First-principles data

Compound & System & Method & Remark & Si 2p core-level shift relative to the same atom in the defect-free structure [eV] & Initial-state component of the Si 2p CLS vs. the same atom in the defect-free cell [eV] & Core-hole screening contribution to the Si 2p shift with respect to the same atom in the absence of the defect [eV] \\
\hline
SiO2 on Si(111) & Si atom (bonded to 3 O at 1.61 to 1.63 Å and 1 Si at 2.33 Å; 1.2 Å from the defect's centre; 2.3 Å into the amorphous SiO2 from the interface) at an O vacancy (charge 0; 2.5 Å into the amorphous SiO2 from the interface) in a stack & PBEsol ΔSCF on HSE06 geometries & atoms' shifts narrowly missed their lab check; one small model of the interface; the frozen core made Si's shifts 12% too large in test molecules & -0.64 & -0.24 & -0.40 \\